hydroxylated monoclinic HfO<sub>2</sub>(-111) surface with terminal and bridging OH densities of 2.3 and 2.3 nm⁻², respectively, reaction O-H* + Cu(dmap)2 → O-Cu(dmap)* + Hdmap (first ligand exchange; dmap = 1-dimethylamino-2-propoxo), slab model with a 1.31 nm² lateral cell by transition-state theory on HSE06-D3(BJ)//r²SCAN+rVV10 (remark: r2SCAN+rVV10 missed its lab check on barriers; the products lie above the transition state) → log10 k<sub>ads</sub>→TS (k in s⁻¹) at 100 °C 11.2, log10 k<sub>ads</sub>→TS (k in s⁻¹) at 200 °C 11.5, log10 k<sub>ads</sub>→TS (k in s⁻¹) at 300 °C 11.7, log10 k<sub>ads</sub>→TS (k in s⁻¹) at 400 °C 11.9
α-Al<sub>2</sub>O<sub>3</sub> (R-3c), Ca replacing Al neighboring Zr replacing Al, most stable configuration of each charge state by DD-r²SCAN (remark: not checked against measurements) → lowest principal elastic dipole moment at charge 0 (positive sign: defect expands the lattice) 29.4 eV, intermediate eigenvalue of the elastic dipole tensor in charge state 0 (positive for lattice expansion) 44.3 eV, largest principal value of the elastic dipole tensor in charge state 0 (positive for lattice expansion) 44.3 eV
hydroxylated (101) face of α-cristobalite SiO<sub>2</sub> with 4.9 OH nm⁻² present as single silanols, band of the Zn-C stretch of CH2 bonded to C and Zn (one mode per cell) at the reacting site after the step O-SiMe3* + ZnEt2 → O-ZnEt* + SiMe3Et (earlier: SiMe3(NMe2) binds at O-H and loses NMe2 as HNMe2), computational cell 1.6 nm² in area by rev-vdW-DF2 (remark: such values missed their lab check in r2SCAN+rVV10; the product may have lower forms; less sure, as it couples to atoms that were held) → harmonic vibrational frequency 503 cm-1
HCHO* → CH<sub>2</sub>* + O* on Ir(111) at a MeCp precoverage of 1.9 nm⁻², slab area 1.61 × 10⁻¹⁴ cm² per cell by harmonic transition-state theory on r²SCAN+rVV10//rev-vdW-DF2 (remark: the same calculation in rev-vdW-DF2 missed its lab check on clean surfaces' barriers) → log10 of the rate constant of the forward reaction in s⁻¹ at 200 °C 2.6, log10 of the rate constant of the forward reaction in s⁻¹ at 300 °C 4.5, log10 of the rate constant of the forward reaction in s⁻¹ at 400 °C 5.7
unmodified AlN (10-10) surface, ordered monolayer of the sulfonic acid C12H26O3S (R-SO3H → RSO3* + H*, R = dodecyl, H* on a surface anion), 2.59 molecules/nm², 2 per cell by rev-vdW-DF2 (remark: this kind of calculation missed its lab check; such tilts were far too large) → average angle between the molecular tails and the surface normal 61 °